P2OS2 (#36), in the As2OS2 lattice by rVV10 → frequency of the lowest Γ-point optical mode (negative values denote imaginary frequencies) 58.73 cm^-1